GeSiTi in C2/c, #15 / DFT-PBEsol / calculated band gap 0.00 eV